At the r2SCAN level, LaCo in R-3m shows a density ρ of 6.75 g/cm³, a cohesive energy E_c of 4.14 eV atom⁻¹ and a D(E_F) of 0.79 per eV per atom.

At the r2SCAN level, BeTh3O7 in C2221 shows a density ρ of 9.28 g/cm³ and a cohesive energy E_c of 7.65 eV atom⁻¹.

At the r2SCAN+rVV10 level, cesium manganese iodide (CsMnI3) in Pm-3m shows a density ρ of 4.93 g/cm³, a formation energy ΔE_cp relative to the most competing phases of 41 meV/atom and a cohesive energy E_c of 2.92 eV atom⁻¹.

According to PBE, IrAl3 in P63/mmc has a density ρ of 7.28 g/cm³, a formation energy ΔE_cp relative to the most competing phases of 5 meV/atom, a cohesive energy E_c of 5.06 eV atom⁻¹ and a D(E_F) of 0.25 per eV per atom.